Calculated properties

Si2CN4 [Aea2] (ε_[100] = +1.2%, uniaxial) was studied in HISS (remark: without LO-TO splitting), where its maximum zone-center phonon frequency (no LO-TO splitting) equals 2394 cm-1.
tetrataenite (NiFe) (+3.6% [001]/[100] shear strain) was studied in PBEsol (remark: without LO-TO splitting), where its maximum zone-center phonon frequency (no LO-TO splitting) equals 304 cm-1.
Ba2SrPbSe4 [P2/m] (+2.25% biaxial strain in the (001) plane, other dimensions held) was studied in PBEsol (remark: without LO-TO splitting), where its maximum zone-center phonon frequency (no LO-TO splitting) equals 134 cm-1.
Within PBEsol, intermetallic NiRh4Al5 [P4/m] (remark: without LO-TO splitting) is found to have a maximum zone-center phonon frequency (no LO-TO splitting) of 381 cm-1.